| compound | symmetry | system | theory | remark | result |
|---|---|---|---|---|---|
| diamond cubic silicon | Fd-3m, no. 227 | substitutional chromium dopant, total magnetic moment 2 μB for q = 0 and 3 μB for q = -1 | HSE06 | may be a broken-symmetry spin state; such values missed their lab check | E(q = 0, Req of q = -1) − E(q = 0, Req of q = 0) 0.16 eV; HR factor, q = 0, starting at the q = -1 geometry 10; effective phonon energy ħΩ in charge state 0, along the 0/-1 configuration coordinate 16 meV; E(q = -1, Req of q = 0) − E(q = -1, Req of q = -1) 0.14 eV; HR factor, q = -1, starting at the q = 0 geometry 9.6; effective phonon energy ħΩ in charge state -1, along the 0/-1 configuration coordinate 15 meV |
| wurtzite GaN | P63mc | interstitial Ti, net spin 1 μB at charge +3 and 2 μB at charge +2 | HISS | such values missed their lab check | E(q = +3, Req of q = +2) − E(q = +3, Req of q = +3) 0.89 eV; E(q = +2, Req of q = +3) − E(q = +2, Req of q = +2) 1.16 eV |
| hafnium oxide | Pca21, no. 29 | tantalum substituting for hafnium, net magnetization 1 μB (q = -2), 0 μB (q = -3), metastable geometry for q = -3 | HSE06 | one charge is never the lowest (negative U); such values missed their lab check | E(q = -2, Req of q = -3) − E(q = -2, Req of q = -2) 1.24 eV; HR factor, q = -2, starting at the q = -3 geometry 47; effective phonon energy ħΩ in charge state -2, along the -2/-3 configuration coordinate 22 meV; E(q = -3, Req of q = -2) − E(q = -3, Req of q = -3) 1.11 eV; HR factor, q = -3, starting at the q = -2 geometry 53; effective phonon energy ħΩ in charge state -3, along the -2/-3 configuration coordinate 16 meV |
| beta-silicon nitride | P63/m, no. 176 | mercury substituting for silicon, total magnetic moment 1 μB for q = -3 and 0 μB for q = -4 | HSE06 | it has rearranged away from the named sites; one charge is never the lowest (negative U); an unsure charge correction; such values missed their lab check | E(q = -3, Req of q = -4) − E(q = -3, Req of q = -3) 0.96 eV; HR factor, q = -3, starting at the q = -4 geometry 41; effective phonon energy ħΩ in charge state -3, along the -3/-4 configuration coordinate 19 meV; E(q = -4, Req of q = -3) − E(q = -4, Req of q = -4) 0.99 eV; HR factor, q = -4, starting at the q = -3 geometry 42; effective phonon energy ħΩ in charge state -4, along the -3/-4 configuration coordinate 19 meV |